Q: What does r²SCAN give for CaB2C14 (Cmm2)?
A: The formation energy is -0.09 eV/atom.

Task: estimate the r²SCAN result for IrAlSi6 (R-3).
Answer: formation energy 0.15 eV/atom

Task: estimate the r²SCAN result for Sc₃Sb₂S (P-3m1, no. 164).
Answer: formation energy -1.40 eV/atom

Task: estimate the HSE06 result for MgInAsSe (Pmm2).
Answer: formation energy -0.84 eV/atom

Task: estimate the r²SCAN+rVV10 result for Sn₃TeS₅ (P31m, no. 157).
Answer: formation energy -0.43 eV/atom

Q: What does r²SCAN+D4 give for Hg₉Al₂Ge₄F₂₄ (P-3, no. 147)?
A: The formation energy is -2.26 eV/atom.

Q: What does r²SCAN give for Al₂Si₂O₇ (C2/m, no. 12)?
A: The formation energy is -3.08 eV/atom.
In the lab, Al2Si2O7 (metakaolinite) shows a formation enthalpy of -3341 kJ/mol (298 K).

Q: What does r²SCAN+rVV10 give for MoB₂S₄ (P-3m1, no. 164)?
A: The formation energy is -0.69 eV/atom.

Q: What does GGA-PBEsol give for Sc6RuSe2 (P-62m)?
A: The formation energy is -0.89 eV/atom.

Q: What does r²SCAN+rVV10 give for LaBi₆Se₂ (P-3m1, no. 164)?
A: The formation energy is -0.63 eV/atom.

Q: What does r²SCAN+rVV10 give for NaTaSe₂ (P6₃/mmc, no. 194)?
A: The formation energy is -1.11 eV/atom.

Q: What does r²SCAN give for SrLa₂Nb₂WO₁₂ (I4₁/a, no. 88)?
A: The formation energy is -3.23 eV/atom.

Q: What does r²SCAN give for CaIrO3-type MgSiO₃?
A: The formation energy is -2.82 eV/atom.
Experimentally, MgSiO3 (enstatite, Pbca) has a formation enthalpy of -1549 kJ/mol (298 K).

Task: estimate the r²SCAN+U result for PbBiFeTiO₆ (R3, no. 146).
Answer: formation energy -2.02 eV/atom

Q: What does r²SCAN give for Sc3MgC (Pm-3m)?
A: The formation energy is -0.39 eV/atom.

Q: What does r²SCAN give for K₂Rh₂Zn₄As₅ (I4/mmm, no. 139)?
A: The formation energy is -0.51 eV/atom.

Q: What does r²SCAN+rVV10 give for BaGe₂P₂ (P4₂mc, no. 105)?
A: The formation energy is -0.64 eV/atom.

Q: What does r²SCAN give for Ba₁₁AlSb₃As₆ (Iba2, no. 45)?
A: The formation energy is -1.26 eV/atom.

Task: estimate the r²SCAN result for Fe₄Al₃ (I4/mmm, no. 139).
Answer: formation energy -0.20 eV/atom

Task: estimate the r²SCAN+rVV10 result for MgAl₂ (P4/nmm, no. 129).
Answer: formation energy 0.04 eV/atom

Task: estimate the r²SCAN+U result for cubic HfW₂O₈.
Answer: formation energy -2.62 eV/atom

Q: What does r²SCAN give for MgCo₂ (Fd-3m, no. 227)?
A: The formation energy is 0.02 eV/atom.

Task: estimate the HSE06+D3 result for Bi₂S₃ (R-3m, no. 166).
Answer: formation energy -0.39 eV/atom
Experimentally, Bi2S3 (bismuthinite, Pnma) has a formation enthalpy of -143.1 kJ/mol.

Task: estimate the HSE06 result for Ge₃Si₂O(PO₄)₆ (P-31c, no. 163).
Answer: formation energy -2.25 eV/atom